{"compound": "Pt3 Sc2 Si2", "space_group": "Pbam", "method": "GGA-PBE", "theoretical band gap [eV]": 0.00}
{"compound": "Co2ZrSi2", "space_group": "I4/mmm", "method": "LDA", "remark": "doubtful: it includes the strain energy of another functional's geometry", "ΔH_f [eV/atom]": -0.92}
{"compound": "Pb4SnSeTe4", "space_group": "Imm2", "system": "(100) surface, 6.9 Å film", "method": "revPBE", "theoretical band gap [eV]": 0.00}
{"compound": "chromium(III) oxide chloride (CrOCl)", "space_group": "Pmmn", "system": "atomically thin sheet, 2-layer slab", "method": "rVV10", "valence band maximum below the vacuum level [eV]": 5.87}
{"compound": "bismuth trisulfide (Bi₂S₃)", "space_group": "C2/m", "method": "PET-OMAD-S+D3(BJ) (machine-learned potential)", "ΔH_f [eV/atom]": -0.46, "lab value": "Bi2S3 (Pnma): formation enthalpy = -143 kJ/mol (298 K)"}
{"compound": "Al2 Co1 Ru1", "space_group": "P4/mmm", "method": "LDA", "electronic DOS in a window of about ±0.2 eV centered on the Fermi energy [states/eV per atom]": 0.587, "Fermi-surface average of v_F [10⁵ m/s]": 3.840}
{"compound": "Ba1 Si4 Sr1", "space_group": "C222₁", "method": "GGA-PBEsol", "ΔH_f [eV/atom]": -0.42}
{"compound": "Ru2CoNiAl4", "space_group": "R-3m", "system": "neutral Co-on-Ni antisite, 32-atom cell, from the pure elements", "method": "GGA-PBE", "remark": "doubtful: it includes the strain energy of another functional's geometry", "E_form [eV]": 0.35}
{"compound": "Ge5 Sn1", "space_group": "P3m1", "system": "neutral Sn on the Ge site (Sn_Ge) (site 2 of 5), 24-atom supercell, Ge-rich conditions", "method": "LAK", "remark": "doubtful: it includes the strain energy of another functional's geometry", "E_form [eV]": 0.06}
{"compound": "As4 B1 V1 Zn2", "space_group": "I-4", "system": "Ge at the B position (Ge_B), sublattice concentration 1/4", "method": "GGA-PBEsol", "theoretical HOMO-LUMO energy gap ΔE_HL [eV]": 0.000}
{"compound": "Ge4Se3Te", "space_group": "Cmc21", "system": "sheet, 1 layer", "method": "LDA", "valence band maximum below the vacuum level [eV]": 4.70}
{"compound": "ZrTiSi4", "space_group": "C2/m", "method": "GGA-PBE", "remark": "doubtful: it includes the strain energy of another functional's geometry", "ΔH_f [eV/atom]": -0.59}